First-principles data

We ran PBEsol on Fe2CoGe (F-43m) and found that its formation energy from the elements is -0.20 eV per atom.
When ordered Sn0.5Si1.5GeC (Pm) is calculated with PBEsol, the formation energy from the elements is 0.46 eV per atom.
We ran r2SCAN on TiBi2 (Fddd) and found that its formation energy from the elements is -0.16 eV per atom.
When Zr2Ni4ZnAl (P-3m1) is calculated with HSE06 (remark: doubtful: it includes the strain energy of another functional's geometry), the formation energy from the elements is -0.53 eV per atom.
When YSi2TaO8 (I-4m2) is calculated with PBEsol, the formation energy from the elements is -3.07 eV per atom.
When a freestanding sheet of HfS2Br2 (C2/m) (1 layer) is calculated with LDA (remark: doubtful: it includes the strain energy of another functional's geometry), the formation energy from the elements is -1.40 eV per atom.
We ran HSE06 on AuZr3 (P4/mmm) (remark: doubtful: it includes the strain energy of another functional's geometry) and found that its formation energy from the elements is -0.30 eV per atom.
We ran PET-OMAD-S+D3(BJ) (machine-learned potential) on HfSn2PtSe8 (Cm) and found that its formation energy from the elements is -0.57 eV per atom.